Calculated properties

alpha-quartz SiO2 (P3221), vacancy of Si next to interstitial H, charge +1, spin 1, about C1 symmetry, nucleus: O with 1 O at 1.21 Å, part of the defect and with the most spin by HSE06 -> ¹⁷O isotropic hyperfine coupling constant -36.4 MHz, A_dip(¹⁷O) (A∥ = A_iso + 2A_dip) 47.8 MHz, CQ(¹⁷O) -8.42 MHz, EFG asymmetry parameter η 0.03, site spin magnetisation (Voronoi-cell integration) 1.020 electrons, s contribution to the site's PAW-sphere spin magnetisation 0.014 electrons
charge-compensated Sr-doped tetragonal Hf₀.₅Zr₀.₅O₂ (P42/nmc) with Sr on 3.12% of cation sites and vacancies on 1.56% of O sites, coherent with the (001) plane of the polar phase at +1% biaxial strain, in its own most stable orientation, one SQS supercell (Zr₁₆Hf₁₅SrO₆₃) by r2SCAN+rVV10 (remark: not checked against measurements; the tetragonal cell is distorted, and is tetragonal only on average) -> ε∞ (mean) 4.77
single Cu adatom at an Mg-substituted close-packed step of Cu(100), with every second edge atom replaced by Mg by RPBE (remark: the same calculation in r2SCAN+rVV10 missed its lab check on metal adatoms; the adatom is metastable, as it's lower once it enters or rearranges the surface; the added element's arrangement is assumed) -> adatom adsorption energy at the lower step edge, referenced to the isolated atom (negative if bound) -2.952 eV
rutile SnO₂, Si replacing Sn, lowest-energy configuration for each charge state by HSEsol (remark: not checked against measurements) -> ε(+/0) − Ev 0.37 eV, pressure dependence of the (+1/0) level above EV, d(ET − EV)/dP -11 meV/GPa, pressure coefficient of the (+1/0) transition level relative to the conduction band, as depth below the CBM 65 meV/GPa
pristine RuAl(110), surface Ru atom (bonded to 6 Al and 4 Ru, and to N and Hf of the adsorbate; 0.2 Å above the adsorbate-free surface's top heavy atom) beside intact adsorbed HfCp(NMe2)3, at a coverage of 1.00/nm² by r2SCAN ΔSCF on r2SCAN+rVV10 geometries (remark: its lab check passed, but had no case like this; partly dissociated, with a bond stretched by over 18%; at best metastable, as a reacted form is lower) -> ΔBE(Ru 3d5/2) vs. the substrate peak 0.30 eV, Ru 3d5/2 XPS shift due to initial-state effects, measured from the substrate's own peak 0.32 eV, final-state contribution to the Ru 3d5/2 core-level shift relative to the substrate peak -0.02 eV
fluorinated monoclinic HfO₂(1̄11) surface at a F coverage of 18.3 nm⁻², reaction Hf* + F* + SiCl4(g) → HfCl* + SiFCl3(g) at a top Hf atom (originally bonded to already come out onto the surface, 6.3 Å from its site, and has 6 F), 1.31 nm² supercell with the surface rebuilt by rev-vdW-DF2//r2SCAN+rVV10 (remark: not checked against measurements; the surface has many rebuilt forms, and lower ones may exist; the surface is metastable, as it has a lower form) -> ligand-uptake reaction energy -0.23 eV
amorphous gallium-zinc oxide (2:1 Ga:Zn), O atom (neighbours Ga at 1.85 Å (which has 4 O), Ga at 1.87 Å (4 O), Ga at 1.88 Å (3 O); 3.3 Å from the defect) at an O vacancy holding one H (charge 0; as H on metal; the missing O was bonded to 3 Ga; nearest metals Ga at 1.7 Å, Ga at 1.7 Å, Ga at 2.0 Å, Ga at 3.3 Å and Zn at 3.4 Å) by LAK on r2SCAN geometries (remark: not checked against measurements; a learned potential made the glass; this form is never the stable one in HSE06) -> oxygen-17 isotropic hyperfine coupling (HFC) -50.3 MHz, smallest-magnitude principal component of the oxygen-17 hyperfine interaction -44.6 MHz, intermediate-magnitude principal value of the ¹⁷O hyperfine tensor -44.8 MHz, ¹⁷O hyperfine coupling Azz (largest-magnitude principal value) -61.5 MHz
gas-phase dissociation Rh(MeCp)2⁺ → Rh(MeCp)⁺ + MeCp by ωB97M-V//ωB97X-D3(BJ) (remark: not checked against measurements) -> 0 K dissociation energy 5.39 eV